{"compound": "Pd5Se (100) surface", "space_group": "C2/m, #12", "system": "slab thickness = 11.5 Å", "method": "r²SCAN", "density of states within about 0.2 eV of the Fermi energy [states/eV per atom]": 0.782}